{"formula": "FeSeI", "sg": "I212121", "xc": "r2SCAN", "volume [Å³/atom]": 32.3}
{"formula": "Re3V", "sg": "Pm-3n, #223", "xc": "PBE", "volume [Å³/atom]": 14.8}